Calculated properties

## amorphous SiO₂ film surface with an areal OH density of 4.1/nm², reaction O-H* + SiH4 → O-SiH3* + H2, cell footprint 1.45 nm², gas pressure set to 10 Pa
transition-state theory on r2SCAN+rVV10 results
remark: this method missed its lab check on sticking probabilities; one patch of a glass that a learned potential made; the slab has a lower form
log10 of the site-normalised net rate (s⁻¹) at 150 °C, parallel reactions not considered: -12.0
log10 of the site-normalised net rate (s⁻¹) at 250 °C, parallel reactions not considered: -9.5
log10 of the site-normalised net rate (s⁻¹) at 350 °C, parallel reactions not considered: -7.8
log10 of the site-normalised net rate (s⁻¹) at 450 °C, parallel reactions not considered: -6.6

## β-Si₃N₄(0001) with 6.0 × 10¹⁴ cm⁻² OH and 6.0 × 10¹⁴ cm⁻² NH, reaction OH* + aniline → NHPh* + H2O, cell footprint 1.50 nm², gas pressure set to 10 Pa
transition-state theory on HSE06-D3(BJ)//r2SCAN+rVV10 results
remark: r2SCAN+rVV10 missed its lab check on sticking probabilities; the slab has a lower form
log10 of the site-normalised net rate (s⁻¹) at 150 °C, parallel reactions not considered: -23.2
log10 of the site-normalised net rate (s⁻¹) at 250 °C, parallel reactions not considered: -19.0
log10 of the site-normalised net rate (s⁻¹) at 350 °C, parallel reactions not considered: -16.2
log10 of the site-normalised net rate (s⁻¹) at 450 °C, parallel reactions not considered: -14.1

## clean (110) facet of W, reaction C2H3O2* + H2O → AcOH + OH* at a full inhibitor layer of acetic acid (bound by AcOH → C2H3O2* + ½ H2; 7.4 per nm²), cell footprint 1.48 nm², gas pressure set to 10 Pa
transition-state theory on rev-vdW-DF2//r2SCAN+rVV10 results
remark: r2SCAN+rVV10 missed its lab check on layers' densities and losses; a higher saddle may lie on the way; an unconfirmed saddle; an upper limit; the loss may only thin the layer
log10 of the site-normalised net rate (s⁻¹) at 150 °C, parallel reactions not considered: -26.2
log10 of the site-normalised net rate (s⁻¹) at 250 °C, parallel reactions not considered: -21.2
log10 of the site-normalised net rate (s⁻¹) at 350 °C, parallel reactions not considered: -17.8
log10 of the site-normalised net rate (s⁻¹) at 450 °C, parallel reactions not considered: -15.3

## clean (0001) facet of Ru, reaction [C5H14NSi]* + Ru(EtCp)2 → EtCp* + [C5H14NSi]Ru(EtCp)* (Ru(EtCp)2 = bis(ethylcyclopentadienyl)ruthenium) at a full inhibitor layer of (dimethylamino)trimethylsilane (bound by SiMe3(NMe2) → SiC5H14N* + ½ H2; 1.9 per nm²), cell footprint 1.57 nm², gas pressure set to 10 Pa
transition-state theory on r2SCAN+rVV10 results
remark: not checked against measurements; from a constrained structure, not a true saddle; the final products' energy is unknown; with estimated vibrations
log10 of the site-normalised net rate (s⁻¹) at 150 °C, parallel reactions not considered: -52.3
log10 of the site-normalised net rate (s⁻¹) at 250 °C, parallel reactions not considered: -42.7
log10 of the site-normalised net rate (s⁻¹) at 350 °C, parallel reactions not considered: -36.0

## amorphous HfO2 with 6.7 OH per nm², reaction Hf(NMe2)4 → HfC8H24N4(H)* (in which the surface's O-H bond parts, with what it took from the surface in brackets; Hf(NMe2)4 = tetrakis(dimethylamido)hafnium) at a full inhibitor layer of pyrrole (bound by pyrrole + OH* → C4H4N* + H2O; 3.3 per nm²), less one molecule per cell,, 1.19 nm² cell, gas at 10 Pa
transition-state theory on ωB97M-V//r2SCAN+rVV10 results
remark: not checked against measurements; a product has no bond to the surface, and might desorb; from a constrained structure, not a true saddle; one patch of a glass that a learned potential made; the product can fall back, so it assumes a further step that takes 1 s; with estimated vibrations
log10 of the site-normalised net rate (s⁻¹) at 150 °C, parallel reactions not considered: -0.6
log10 of the site-normalised net rate (s⁻¹) at 250 °C, parallel reactions not considered: -4.2
log10 of the site-normalised net rate (s⁻¹) at 350 °C, parallel reactions not considered: -6.9